Mg2 S3 Se1 Zn2 (space group P3m1, no. 156) by PBE => electron effective mass m* 0.19 mₑ
Tl2FeCrF7 (space group Imma) by PBE+U => a-axis lattice constant 7.721 Å, unit-cell edge length b 11.27 Å, lattice parameter c 8.398 Å
Cd2 Mn2 Sn1 (space group P-4, no. 81) by PBE => largest local spin magnetic moment μ_spin 3.630 μ_B
ScB3O6 (space group C2) by PBE (remark: without LO-TO splitting) => maximum zone-center phonon frequency (no LO-TO splitting) 1482 cm⁻¹
rock-salt ZrN, uniaxial strain ε = +1.5% along [001] by AM05 => electronic density of states near the Fermi level (within about 0.2 eV) 0.332 states/eV per atom, Fermi velocity averaged over the Fermi surface 10.15 10⁵ m/s, E(ε) − E(0) 4.201 meV/atom, uniaxial tensile stress (negative in compression) 7.444 GPa
Sn3SiO8 (space group P2), +3% uniaxial strain along [100] by PBEsol => longest O bond length in the first coordination shell 2.096 Å, mean transverse strain ε_trans -1.009 %
Mg7 S1 Se6 (space group Imm2, no. 44) by MACE-MPA-0 (machine-learned potential) => shear modulus (VRH average) 18.62 GPa, Hill-averaged Young's modulus 49.70 GPa, Poisson's ratio (Hill) 0.334, speed of sound (longitudinal, polycrystalline) 4.981 km/s, isotropic aggregate V_S 2.484 km/s, θ_D from elastic constants 278.1 K
Ba1 Ge2 Sr1 Zn2 (space group P-6m2, no. 187) by MACE-MPA-0 (machine-learned potential) => lowest ω_opt(Γ) (< 0 if imaginary) 60.62 cm⁻¹